Simulation summary

1. TiAl₅ (010) in No. 65, film thickness 12.5 Å: LDA average DOS within approximately ±0.2 eV of the Fermi level 0.485 states/eV per atom
2. Ni3AgAl4 in P4/mmm: v2-sregTM average DOS within approximately ±0.2 eV of the Fermi level 0.331 states/eV per atom
3. Rb₂LiCdF₆ in No. 225, Na_Li, 1 in every 4 substituted: HSE average DOS within approximately ±0.4 eV of the Fermi level 0.436 states/eV per atom
4. K2ScTlCl6 in R3, Ba substituting for K (site 1 of 2), 1 in 8: AM05 (remark: doubtful: it includes the strain energy of another functional's geometry) substitutional energy -0.34 eV
5. Co₅NiCu (112̄0) in No. 160, film thickness 4.9 Å: r²SCAN nearest-neighbor distance averaged over all atoms 2.365 Å, slab thickness between the outermost nuclei 3.630 Å, smallest interatomic separation 2.344 Å
6. HfZr₂C₃ (110) in No. 139, film thickness 9.3 Å: GGA-PBEsol γ_surf 1.89 J/m^2
7. Mg3Be3NiO8 in C2/m: HSE volume 8.1 A^3/atom
8. Pd₂PtGe₂ (100) in No. 36, film thickness 7.6 Å: r²SCAN nearest-neighbor distance averaged over all atoms 2.439 Å, slab thickness between the outermost nuclei 5.921 Å, smallest interatomic separation 2.410 Å
9. Pb₄Sn₄Se₂Te₃S₃ in No. 12: CAM-B3LYP volume 30.7 A^3/atom
10. ZrAuIn in F-43m, (110) surface, 20.4 Å film: BLYP (remark: doubtful: it includes the strain energy of another functional's geometry) γ_surf 1.26 J/m^2
11. Fe₃Al₂Si₃ in No. 2, Ta_Al (13-fold site), 1 in every 8 substituted: MACE-MPA-0 (machine-learned potential) substitutional energy 1.15 eV
12. TaNb₂W₄Mo in No. 47, vanadium on the Nb site, 1 in every 8 substituted: r²SCAN+SOC average DOS within approximately ±0.4 eV of the Fermi level 0.522 states/eV per atom
13. Cu₅PdIn₂SnSb in No. 6: r²SCAN average DOS within approximately ±0.4 eV of the Fermi level 0.270 states/eV per atom, enthalpy of mixing ΔH_mix from the Pmm2 end members Cu₆In₂SnSb and Pd₆In₂SnSb -31.79 meV atom⁻¹
14. NaIn₂BiI₆ in No. 146, neutral v_In (site 1 of 2), 30-site supercell, all Δμ = 0 relative to the elemental phases: HSE formation energy E_f 1.23 eV
15. Sr₃Pd₂Al₉ in No. 71, Sn_Al (4-fold site), with 11.1% tin: HSE average DOS within approximately ±0.4 eV of the Fermi level 0.332 states/eV per atom
16. HfFeIn₅ in No. 47: optPBE-vdW average DOS within approximately ±0.4 eV of the Fermi level 0.580 states/eV per atom, highest spin magnetic moment among all atomic sites 1.659 μB
17. MgLaNi2Si2 in C2/m: r²SCAN average DOS within approximately ±0.4 eV of the Fermi level 0.571 states/eV per atom
18. Y₂CuGa (110) in No. 225, film thickness 4.9 Å: mBEEF (remark: doubtful) electron work function 3.53 eV
19. BaSr2Cu in R3m: HSE average DOS within approximately ±0.4 eV of the Fermi level 0.886 states/eV per atom
20. ordered K₁.₂₅Na₀.₇₅O in No. 44: GGA-PBEsol (remark: doubtful) harmonic mean of the directional hole effective masses 3.432 mₑ
21. ZrAg₂In in No. 99: GGA-PBEsol E_f -0.13 eV atom⁻¹
22. Pd₁₃Si₂ in No. 2: HSE average DOS within approximately ±0.4 eV of the Fermi level 0.454 states/eV per atom
23. CaAl₂B₂O₇ in No. 155, Cd_Al, 1 in every 8 substituted: vdW-DF-cx theoretical largest energy gap near the Fermi level 4.332 eV, theoretical gap between the highest occupied and lowest unoccupied levels 0.072 eV
24. CaP₂N₄ in No. 9, neutral v_Ca, supercell size: 28 atoms: r²SCAN largest atomic shift in the host crystal 0.521 Å